Simulation summary

With r2SCAN meta-GGA, we obtain for RbZnP₃O₉ (R3) a ΔE_f of -2.31 eV/atom.

With r2SCAN meta-GGA, we obtain for Cs2Ni3In5 (R-3m) a ΔE_f of -0.23 eV/atom.

With r2SCAN+rVV10, we obtain for TlCuAu4S3 (Cc) a ΔE_f of -0.15 eV/atom.

With r2SCAN meta-GGA, we obtain for Na₂FeCuAs₂ (P4̄m2) a ΔE_f of -0.42 eV/atom.

With r2SCAN meta-GGA, we obtain for MnFe₃SiN₅ (Cc) a ΔE_f of -0.46 eV/atom.

Calculations on α-Cs₂CdI₄ with r2SCAN+rVV10 yield a ΔE_f of -1.35 eV/atom.

With r2SCAN+rVV10, we obtain for BaMoO₃(SeO₃) (P2₁/c) a ΔE_f of -2.14 eV/atom.

Calculations on Na₂Ti₂As₂O (I4/mmm) with r2SCAN meta-GGA yield a ΔE_f of -1.44 eV/atom.